Calculated properties

ScCuMnGe₂ (No. 119)
functional: PBEsol
transverse speed of sound in a polycrystal: 2.624 km/s
elastic Debye temperature: 350.8 K

HfZr2Pd (P4/mmm)
functional: RPA@r2SCAN
formation energy: -0.4 eV/atom

Ta2AlCo5 (C222), +2.4% uniaxial strain along [100], other dimensions held
functional: MACE-MPA-0 (machine-learned potential)
remark: without LO-TO splitting
highest zone-center phonon frequency: 309 cm-1

Na4BaSb2 (R-3m)
functional: HSE06
lowest optical phonon at the zone centre (negative if imaginary): 57.63 cm⁻¹